First-principles data

Crystal  Symmetry  Method  Bulk modulus B [GPa]
Cr2O5P  C2/c, #15  r²SCAN+U  162
intermetallic IrAl3  P63/mmc, #194  PBEsol  160